{"compound": "monoclinic TlSbBr6", "space_group": "#12", "method": "GGA-PBEsol", "remark": "without LO-TO splitting", "ω_max(Γ) [1/cm]": 228}
{"compound": "rhombohedral TiCl2", "space_group": "#160", "method": "optB88-vdW", "remark": "without LO-TO splitting", "ω_max(Γ) [1/cm]": 385}
{"compound": "trigonal Ti3S4Se2", "space_group": "#156", "system": "on the lattice of Ge3S4Se2", "method": "rVV10", "remark": "without LO-TO splitting", "ω_max(Γ) [1/cm]": 339}
{"compound": "trigonal Se", "system": "+3.38% shear strain between [0001] and [1-100]", "method": "rev-vdW-DF2", "remark": "without LO-TO splitting", "ω_max(Γ) [1/cm]": 208, "measured": "unstrained Se (trigonal, P3121): highest zone-centre phonon = 29.5 meV (A1 mode, Raman)"}
{"compound": "cubic Ba2TlVO6", "space_group": "#225", "method": "HSE", "remark": "without LO-TO splitting", "ω_max(Γ) [1/cm]": 775}
{"compound": "In3Ga2P3As2", "space_group": "Imm2", "system": "-1% biaxial strain in the (001) plane", "method": "GGA-PBEsol", "remark": "without LO-TO splitting", "ω_max(Γ) [1/cm]": 344}
{"compound": "Cd2Zn3S3Te2", "space_group": "R3m", "method": "PET-OMAD-S (machine-learned potential)", "remark": "without LO-TO splitting", "ω_max(Γ) [1/cm]": 321}
{"compound": "orthorhombic Si2Ge3C", "space_group": "#44", "method": "GGA-PBEsol", "remark": "without LO-TO splitting", "ω_max(Γ) [1/cm]": 644}
{"compound": "RbLiTeI6", "space_group": "P312", "method": "PBEsol+D3", "remark": "doubtful: it relaxed to a cell whose proportions differ from the given one's by over 8%; without LO-TO splitting", "ω_max(Γ) [1/cm]": 283}
{"compound": "rhombohedral V4Si3Ge", "space_group": "#146", "method": "r²SCAN", "remark": "without LO-TO splitting", "ω_max(Γ) [1/cm]": 461}
{"compound": "VPtGa", "space_group": "F-43m", "method": "GGA-PBEsol", "remark": "without LO-TO splitting", "ω_max(Γ) [1/cm]": 229}
{"compound": "Cd2Zn2S3Te", "space_group": "P3m1", "system": "on the lattice of Mg2Zn2S3Te", "method": "GGA-PBEsol", "remark": "without LO-TO splitting", "ω_max(Γ) [1/cm]": 337}
{"compound": "monoclinic Ba2CN2Br2", "space_group": "#12", "method": "r²SCAN", "remark": "without LO-TO splitting", "ω_max(Γ) [1/cm]": 2002}
{"compound": "tetragonal Ta3ZrW2", "space_group": "#123", "system": "+2% uniaxial strain along [001]", "method": "r²SCAN", "remark": "without LO-TO splitting", "ω_max(Γ) [1/cm]": 186}
{"compound": "monoclinic Na4AuHCl2", "space_group": "#10", "method": "MACE-MPA-0 (machine-learned potential)", "remark": "without LO-TO splitting", "ω_max(Γ) [1/cm]": 509}
{"compound": "orthorhombic CoB", "space_group": "#63", "method": "GGA-PBEsol", "remark": "without LO-TO splitting", "ω_max(Γ) [1/cm]": 698}